DFT results

Formula & Space group & Case & Theory & Remark & Result \\
\hline
adsorbed N2 on the Si-terminated (011) facet of IrSi (axes chosen so that b < a < c) & - & - & optB88-vdW//rev-vdW-DF2 & the same calculation in rev-vdW-DF2 missed its lab check on binding energies & adsorption Gibbs free energy ΔG_ads(T, p) at T = 200 °C and p = 10 Pa, harmonic approximation 0.72 eV; adsorption Gibbs free energy ΔG_ads(T, p) at T = 300 °C and p = 10 Pa, harmonic approximation 0.89 eV; adsorption Gibbs free energy ΔG_ads(T, p) at T = 400 °C and p = 10 Pa, harmonic approximation 1.06 eV \\
alpha-quartz silicon dioxide & - & S-for-O substitution neighboring H at an interstitial site, charge -1, C1 symmetry, local vibrational mode: the only one, mainly a stretch of Si-H & PBEsol at r²SCAN's lattice & - & harmonic vibrational frequency 2124 cm-1 \\
C49 zirconium disilicide & - & - & optB88-vdW//rev-vdW-DF2 & not checked against measurements & ΔGf(200 °C), harmonic approximation -0.570 eV atom⁻¹; ΔGf(300 °C), harmonic approximation -0.567 eV atom⁻¹; ΔGf(400 °C), harmonic approximation -0.565 eV atom⁻¹ \\
Al at the (10-12)[1-210] symmetric tilt grain boundary of hcp Ru & - & 1 solute atom per 0.69 nm² & r2SCAN meta-GGA & only its sign was checked against measurements & solute-induced change in the work of separation per solute atom in the Rice-Wang model, solute staying where cleavage leaves it (negative = embrittling) -0.25 eV; ΔW_sep per unit area, no solute redistribution after cleavage -0.06 J/m^2 \\
clean Mo(110) & - & ordered monolayer of the amine C6H7N (R-NH2 → RNH2*, R = phenyl), coverage 4.77 molecules nm⁻², 2 per surface cell & optB88-vdW on rev-vdW-DF2 geometries & not checked against measurements; noisy by about 0.05 eV & WF of the uncoated surface 4.85 eV \\
Al (aluminum) & Fm-3m, no. 225 & pair of substitutional molybdenum (replacing aluminum) and interstitial nitrogen atoms, 3.50 Å pair in a 108-site cell, 2 host atoms common to both first shells, N–Al coordination number 4 & RPBE on rescaled r²SCAN geometries & not checked against measurements; takes r2SCAN's k-mesh correction, which is too large for this functional; the interaction reaches far, so further shells and periodic images may matter; may not be converged with the k-mesh & binding energy (positive for attraction) -0.062 eV \\
the reaction Al(N(CH3)2)Cl2* → Al(N(CH3)2)Cl* + Cl* on Al/Rh-terminated RhAl(110) & - & - & RPBE//rev-vdW-DF2 & - & activation energy from the adsorbed reactant 0.14 eV; ETS relative to the gas-phase reactant -0.86 eV \\
reactant complex of the gas-phase oxidative addition RhCp + H2O → RhHCp(OH) & - & on the triplet surface & ωB97M-V//ωB97X-D3(BJ) & not checked against measurements & relative enthalpy ΔH at 298 K (isolated reactants taken as zero) -54.6 kJ/mol \\
HfCp2Cl2 adsorbed on TiN(111), with a full layer of NH in the places of the next N & - & not dissociated, surface concentration 1.08E14 cm-2 & r²SCAN+rVV10 & an idealized termination & surface preparation energy (distortion to the adsorption geometry) 0.06 eV; molecular deformation energy on adsorption 0.01 eV; interaction energy of adsorbate and substrate frozen in their adsorbed geometries -0.86 eV; non-local van der Waals contribution to the adsorption energy -0.60 eV \\
isolated neutral Ne–Si atom pair & - & lowest-lying state found, taken as positive with the positive pole at Si & scalar-relativistic r²SCAN & - & dipole moment μ at an interatomic distance of 1.4 Å -3.46 D; dipole moment μ at an interatomic distance of 1.5 Å -3.15 D; dipole moment μ at an interatomic distance of 1.6 Å -2.82 D; dipole moment μ at an interatomic distance of 1.8 Å -2.15 D; dipole moment μ at an interatomic distance of 2 Å -1.55 D; dipole moment μ at an interatomic distance of 2.2 Å -1.06 D \\
an isolated pair of neutral K and Xe atoms & - & lowest electronic state found, spin-unrestricted & scalar-relativistic r²SCAN & - & Nα − Nβ at R = 2 Å 1; Nα − Nβ at R = 2.2 Å 1; Nα − Nβ at R = 2.4 Å 1; Nα − Nβ at R = 2.6 Å 1; Nα − Nβ at R = 2.8 Å 1; Nα − Nβ at R = 3 Å 1 \\
gas-phase dissociative electron attachment e⁻ + LuMe3 → LuMe2 + CH3⁻ & - & - & B2GP-PLYP-D3(BJ)//ωB97X-D3(BJ) & not checked against measurements & thermochemical threshold at 0 K 2.78 eV \\
amorphous InGaZnO4 of low density (5.53 g/cm³) & - & Ga atom (bonded to 4 O; 2.80 Å from the defect) at interstitial H (charge +1; as a hydroxyl; nearest metals In at 2.6 Å, In at 2.6 Å, Ga at 2.8 Å, Zn at 3.1 Å and In at 3.1 Å) & LAK on r²SCAN geometries & such values missed their lab check; a learned potential made the glass; includes a lasting rearrangement of the glass & ⁷¹Ga NMR quadrupolar coupling parameter C_Q -20.0 MHz \\
am-Ga2O3 & - & Ga atom (bonded to 4 O at 1.83 to 1.86 Å), sample 1, generated by quenching, no defect introduced & LAK on r²SCAN geometries & such values missed their lab check; a learned potential made the glass & ⁷¹Ga NMR quadrupolar coupling parameter C_Q -16.9 MHz \\
H2SO4-mediated Si–N bond cleavage in the Si(NH2)2(OH)-NHSiH3 cluster model of SiN_x in water & - & associative mechanism, 3 additional explicit waters, preformed etchant complex at 1 mol/L & ωB97M-V/C-PCM//B3LYP-D4 & this method missed its lab check; in ωB97M-V/SMD it lies below a neighboring minimum, so is no barrier from that side & ΔG(TS4) vs. separated reactants (H transfer, 25 °C) -76.3 kJ/mol \\
amorphous indium gallium zinc oxide with an atomic ratio of In:Ga:Zn = 1:3:6 & - & O vacancy (charge +1) & HSE06 on r²SCAN geometries & not checked against measurements; a learned potential made the glass; such forms are almost never the stable ones; some sites may ionize in a larger cell & rms width of the whole ESR spectrum from In, Ga and H hyperfine splittings (mean of 37 sites) 91.4 mT; total In, Ga and H hyperfine broadening of the ESR signal (1σ), lowest of 37 sites 2.7 mT; second-moment width √M2 of the whole EPR spectrum from In, Ga and H hyperfine couplings (highest of 37 sites) 638.2 mT; 1σ variation in the total rms hyperfine broadening of the ESR spectrum by In, Ga and H nuclei over 37 sites 132.4 mT \\